* Cu$_{13}$Zn$_{3}$ in No. 187: r²SCAN width of hyperbolic range 0.00 eV, mean interband ε2 from 800 to 2500 nm 21
* AlGe$_{3}$Rh$_{4}$Y$_{2}$ in No. 115: r²SCAN width of hyperbolic range 0.00 eV, mean interband ε2 from 800 to 2500 nm 34